Sr10Cu5WMo4O30 in C2/m
functional: r2SCAN+U
mean net atomic charge of Sr from Bader analysis: 1.65 e
mean net atomic charge of Cu from Bader analysis: 1.28 e
mean net atomic charge of W from Bader analysis: 3.16 e
mean net atomic charge of Mo from Bader analysis: 2.88 e
mean net atomic charge of O from Bader analysis: -1.25 e

Zr5Te in C2/m
functional: r2SCAN
mean net atomic charge of Zr from Bader analysis: 0.28 e
mean net atomic charge of Te from Bader analysis: -1.39 e

chromium hafnium selenide (CrHfSe4) in P2/m
functional: r2SCAN+rVV10
mean net atomic charge of Cr from Bader analysis: 1.23 e
mean net atomic charge of Hf from Bader analysis: 2.03 e
mean net atomic charge of Se from Bader analysis: -0.81 e

AuSbBr4 in C2/c
functional: r2SCAN+rVV10
mean net atomic charge of Au from Bader analysis: 0.20 e
mean net atomic charge of Sb from Bader analysis: 1.40 e
mean net atomic charge of Br from Bader analysis: -0.40 e

tantalum platinum nitride (Ta3Pt2N) in P4132
functional: r2SCAN
mean net atomic charge of Ta from Bader analysis: 1.44 e
mean net atomic charge of Pt from Bader analysis: -1.26 e
mean net atomic charge of N from Bader analysis: -1.79 e

Nb2Ru intermetallic in P-3m1
functional: r2SCAN
mean net atomic charge of Nb from Bader analysis: 0.67 e
mean net atomic charge of Ru from Bader analysis: -1.33 e

Ba2Au5Sb3 in Ibam
functional: r2SCAN+rVV10
mean net atomic charge of Ba from Bader analysis: 1.35 e
mean net atomic charge of Au from Bader analysis: -0.62 e
mean net atomic charge of Sb from Bader analysis: 0.13 e

AgCr(PO4)2 in P-1
functional: r2SCAN+U
mean net atomic charge of Ag from Bader analysis: 1.10 e
mean net atomic charge of Cr from Bader analysis: 2.18 e
mean net atomic charge of P from Bader analysis: 3.88 e
mean net atomic charge of O from Bader analysis: -1.38 e